DFT results

At the r2SCAN+rVV10 level, the (100) surface of C8H10Cl2MnN4O2 in C2/c (ending in H over C) shows a tensile surface stress averaged over directions of 0.0 N/m. According to DFT (r2SCAN), the (001) surface of IrSbS in Pca21 (ending in Sb over Ir) has a work function of 4.9 eV. At the r2SCAN with HSE06 band edges level, a N_Ge center in ordered Sr₀.₅Ca₁.₅Ge in Pmc2₁, orthorhombic (2b position, fractional coordinates 0.5, 0.15, 0.28, optimal growth conditions for forming the defect) shows a formation energy with Fermi level at valence band top (charge +1) of 0.98 eV, a formation energy with Fermi level at valence band top (charge 0) of 1.44 eV and a formation energy with Fermi level at valence band top (charge -1) of 2.44 eV. According to r2SCAN+rVV10, a N₂Pr₄Te₃(011) slab in Pnma, orthorhombic (Te-terminated, with Pr beneath) has a surface energy of 0.9 J/m2. According to DFT (r2SCAN), a BaIrO₆Sb(10-10) slab in P312, trigonal (terminated by a half layer of BaO₂, with Sb beneath, from the bulk band edges) has an electron affinity of 4.3 eV. According to DFT (r2SCAN), a spinel Cu₂GeO₄(110) slab in I4₁/amd, tetragonal (terminated by a half layer of Cu₂O₄, with Ge, Cu₂O₄, Ge, Cu₂O₄, Ge and Cu₂O₄ beneath) has a mean surface energy of 1.21 J/m², a filled surface states above valence top of 0.50 eV, an empty surface states below conduction bottom of 0.60 eV and a mean tensile surface stress averaged over directions of 1.9 N/m. According to DFT (r2SCAN), a Ga₂S₅Sr₂(001) slab in Pbca, orthorhombic (S-terminated, with Sr beneath, from the bulk band edges) has an ionization energy of 5.1 eV. At the r2SCAN+rVV10 level, a Se₆Sn₅(001) slab in C2/m, monoclinic (terminated by a half layer of Sn, with Se beneath) shows an outer atoms move out from slab middle (Sn) of -0.19 Å. According to DFT (r2SCAN), an Al₂Cr₂MnMo(001) slab in P4mm, tetragonal (Cr-terminated, with Cr and Al beneath) has a work function of 3.7 eV. According to DFT (r2SCAN), a BaNd₂O₅Pt(001) slab in P4/mbm, tetragonal (terminated by a half layer of O, with BaPt beneath, from the bulk band edges) (remark: 4f levels left out) has an electron affinity of 1.8 eV. At the DFT (r2SCAN) level, a nearest-neighbor Mg_Ti–F_O pair in anatase titanium dioxide in I4₁/amd, tetragonal shows a lowest energy found relative to the nearest pair (charge -1, 3.87 Å apart) of 0.37 eV, a lowest energy found relative to the nearest pair (charge -1, 4.24 Å apart) of 0.40 eV and a lowest energy found relative to the nearest pair (charge -1, 4.27 Å apart) of 0.22 eV. At the DFT (r2SCAN) level, a Ge₂LaMgPd(103) slab in I-4m2, tetragonal (Mg-terminated, with Ge beneath) shows a work function of 3.6 eV.